DFT results

molybdenite (MoS$_2$) (P6$_3$/mmc), complex formed by Ta on the Mo site and a S-site vacancy, 2H polytype, at the measured lattice, charge -1, atom: Mo with 5 S at 2.38 to 2.40 Å, 2.4 Å from the defect
functional: PBEsol ΔSCF on r2SCAN geometries
remark: such values missed their lab check, which had only other elements
Mo 3d core-level shift relative to the perfect crystal: -0.66 eV